CaFe2B6 [Immm], (121) slab, ISPIN = 1 | DFT-r2SCAN | surface energy 2.01 J m-2
Bi24V2O41 [P222], (111) surface | DFT-r2SCAN | surface energy 0.53 J m-2
ordered Ba0.25Sr0.75O [Pm-3m], (110) slab | DFT-r2SCAN | surface energy 0.76 J m-2
CdBeS2 [I-42d], (110) slab | r2SCAN+rVV10 | surface energy 0.69 J m-2
CaMgAl [Imma], (100) slab | DFT-r2SCAN | surface energy 0.90 J m-2
Ni2TiSi [Fm-3m], (331) slab, ISPIN = 1 | DFT-r2SCAN | surface energy 2.01 J m-2
CuCdAlTe3 [C2221], (010) slab | r2SCAN+rVV10 | surface energy 0.53 J m-2
Sc11Ge10 [I4/mmm], (101) surface | DFT-r2SCAN | surface energy 1.23 J m-2
Cs5P2I [I4/mcm], (001) slab | r2SCAN+rVV10 | surface energy 0.19 J m-2
Th3Ni3Sb4 [I-43d], (310) slab, ISPIN = 1 | r2SCAN+rVV10 (remark: may be polar) | surface energy 1.64 J m-2
Nb4Re [R-3m], (10-11) slab | DFT-r2SCAN | surface energy 2.95 J m-2
AgCuZnGeTe4 [I-4], (112) slab | DFT-r2SCAN | surface energy 0.36 J m-2
La7YAg8O16 [P-1], (1-21) surface | DFT-r2SCAN | surface energy 0.58 J m-2
alpha-Rh2O3, (01-12) slab | DFT-r2SCAN | surface energy 1.59 J m-2
Cs2Cd3Te4 [Ibam], (010) slab | r2SCAN+rVV10 | surface energy 0.32 J m-2
behierite (TaBO4), (112) slab | DFT-r2SCAN | surface energy 1.10 J m-2